First-principles data

Compound & Symmetry & System & Theory & Result \\
\hline
ScPt$_5$P & P4/mmm & point defect V$_\text{Sc}^{×}$, 28-atom cell, from the pure elements & MACE-MPA-0 (machine-learned potential) & E$_{form}$ 4.99 eV \\
(001)-oriented Ti$_2$Te surface & I4/mmm & 13.1 Å film & DFT-r2SCAN & work function Φ 3.99 eV \\
TaMnTe$_2$ & - & point defect Te$_\text{Mn}^{×}$ in a sheet, 32-atom cell, from the pure elements & MACE-MPA-0 (machine-learned potential) & E$_{form}$ 1.39 eV \\
ZrTl$_2$Ga & Fmmm & - & DFT-PBEsol & average DOS within approximately ±0.4 eV of the Fermi level 0.385 states/eV per atom; Voigt–Reuss–Hill shear modulus 45.35 GPa; Young's modulus E in the Hill approximation 115.5 GPa; Poisson's ratio from the Hill-averaged bulk and shear moduli 0.274; polycrystalline longitudinal sound velocity 3.617 km/s; speed of sound (shear waves, polycrystal) 2.020 km/s \\